crystal & space group & case & method & result \\
\hline
Nb$_{8}$C & P$\bar{3}$m1 & - & r²SCAN & net moment 0.00 μB per atom \\
VMoC & I4$_{1}$md & - & r²SCAN & volume 11.8 Å³ per atom \\
Re3HSe4 & C2/m & - & HSE06 & calculated band gap 1.60 eV \\
CaAl$_{4}$As$_{4}$S & R$\bar{3}$m & - & r²SCAN & volume 21.4 Å³ per atom \\
TaRhCu & Cmcm & - & r²SCAN & volume 14.9 Å³ per atom \\
Li2Nb3O3 & R-3m & - & r²SCAN & volume 11.2 Å³ per atom \\
Nb$_{2}$VTe$_{4}$ & P2$_{1}$/m & (0 0 1) surface plane & r2SCAN+rVV10 & surface energy 0.60 J/m² \\
Ru2SiO7 & C2/c & - & r2SCAN+rVV10 & calculated least direct gap 0.53 eV \\
Mg$_{3}$VO$_{4}$ & P6$_{3}$/mmc & - & r²SCAN & energy of formation -2.78 eV per atom \\
Mn$_{4}$Ir$_{3}$Ga & Pmmm & - & r²SCAN & net moment 0.05 μB per atom \\
Ir$_{2}$OsO$_{6}$ & P4$_{2}$/mnm & - & r²SCAN & volume 10.6 Å³ per atom \\
HfCO$_{4}$ & I4$_{1}$/amd & - & r2SCAN+rVV10 & calculated least direct gap 5.84 eV \\
CrVTe$_{4}$ & P2$_{1}$/m & - & r2SCAN+rVV10 & energy of formation -0.41 eV per atom \\
Na$_{2}$Cd$_{3}$S$_{6}$ & P1 & - & r2SCAN+rVV10 & net moment 0.00 μB per atom \\
VRhGa$_{2}$ & R$\bar{3}$m & - & r²SCAN & density 8.29 g/cm³; energy above competing phases 80 meV/atom; cohesive energy 4.39 eV/atom; states at Fermi level 0.30 per eV per atom \\
anti-K2NiF4-type Ba$_{4}$Sb$_{2}$O & - & - & r²SCAN & energy of formation -1.79 eV per atom \\
Au$_{2}$GeSiP$_{2}$ & P1 & - & r2SCAN+rVV10 & volume 19.2 Å³ per atom \\
V2CoGeSb & P-6m2 & - & r²SCAN & energy of formation -0.23 eV per atom \\
Sc3Co3GaGe2 & P-62m & (11-20) surface & r²SCAN & surface energy 1.93 J/m² \\
U$_{2}$Os$_{3}$Ir & P6$_{3}$/mmc & - & r²SCAN & net moment 0.62 μB per atom \\
Ti2TaMn3Ge3 & Amm2 & - & r²SCAN & largest atomic moment 3.34 μB; magnetisation 0.69 T; size of the spin polarisation at Fermi level 10 %; lead of parallel spins over the best other order 120 meV per magnetic atom \\
Mg$_{5}$O$_{3}$ & P4/nmm & - & r²SCAN & calculated band gap 0.00 eV \\
Li$_{2}$Hf$_{2}$NbN$_{5}$ & Cmcm & no spin & r²SCAN & volume 11.2 Å³ per atom \\
NiPd & P$\bar{6}$m2 & - & r²SCAN & volume 13.1 Å³ per atom \\
K$_{3}$TiTe$_{3}$ & Cmce & - & r2SCAN+rVV10 & volume 38.2 Å³ per atom \\
CrNi$_{2}$Ir & P3$_{1}$21 & - & r²SCAN & largest atomic moment 2.41 μB; magnetisation 0.62 T; size of the spin polarisation at Fermi level 28 %; lead of parallel spins over the best other order 44 meV per magnetic atom \\
MnFeSnSe$_{3}$ & C2/m & - & r2SCAN+rVV10 & net moment 0.00 μB per atom \\
In$_{2}$AlAsP$_{2}$ & P1 & - & r2SCAN+rVV10 & volume 24.4 Å³ per atom \\
In$_{2}$SnTe & Pmma & - & r²SCAN & volume 37.0 Å³ per atom \\
Hf$_{2}$V$_{5}$Ni$_{3}$ & P2/m & - & r²SCAN & largest atomic moment 1.18 μB; magnetisation 0.10 T; size of the spin polarisation at Fermi level 6 %; lead of parallel spins over the best other order -14 meV per magnetic atom \\
Ni$_{5}$Pd$_{4}$ & I4/mmm & - & r²SCAN & energy of formation 0.02 eV per atom \\
Cs$_{4}$GeO$_{3}$(NH$_{2}$)$_{2}$ & P2$_{1}$/c & - & HSE06 & calculated least direct gap 3.80 eV \\